First-principles data

[HSE06 hybrid DFT] In2TeS (Pmn21), (100) surface, 6.3 Å film (remark: doubtful: the step to a band edge, which was taken from another method's bands, may not hold here): ionisation energy = 5.42 eV
[DFT (PBE)] B2 RuTi (110) surface, 13.1 Å thick layer: average distance from each atom to its closest neighbor = 2.617 angstrom, film thickness (nucleus to nucleus) = 10.92 angstrom, shortest interatomic contact = 2.525 angstrom
[HSE06 hybrid DFT] Sn3PbS2Se2, sheet (remark: doubtful: it includes the strain energy of another functional's geometry): mixing enthalpy ΔH_mix with respect to Sn2SSe and Pb2SSe in the same 2D structure = 5.439 meV per atom
[DFT (PBEsol)] rock-salt MgS (001) surface, 12.9 Å thick layer: surface energy σ = 0.50 J/m^2
[r2SCAN meta-GGA] cubic PdSe2 (110) surface (Pa-3), 9.0 Å thick layer (remark: doubtful: it includes the strain energy of another functional's geometry): surface energy σ = 0.55 J/m^2
[AM05] monoclinic Mg2Cd3ZnO6 (C2/m) (remark: doubtful): hole effective mass (harmonic mean over directions) = 0.879 m_0
[DFT (PBE)] AlN, (11-20) film, about 11 Å thick: ionisation energy = 5.77 eV
[DFT (PBEsol)] orthorhombic MgZn3O4 (Pmm2), N_O center (next to 2 Mg and 2 Zn), doped with 12.5% nitrogen (remark: doubtful): total spin moment per cell = 1 Bohr magnetons, maximum spin magnetic moment on a single atom = 0.389 Bohr magnetons
[DFT (PBEsol)] moganite (SiO2), (001) facet, 10.3 Å thick layer: surface energy σ = 2.20 J/m^2; vs expt.: SiO2 (phase not stated): mean surface energy 0.3 J/m²
[DFT (PBE)] rhombohedral SnGe3SSe3 (R3m), V_Sn^{0} center, 32-atom host supercell, chemical potentials taken from the elemental phases: formation enthalpy = 0.67 eV
[rev-vdW-DF2] monoclinic Sn4S3Se (Pm), sheet, layer count 2 (remark: doubtful): cleaving energy = 0.47 J/m^2
[RPBE] rhombohedral Sn2CGe (11-20) surface (R3m), 6.0 Å thick layer: ionisation energy = 4.25 eV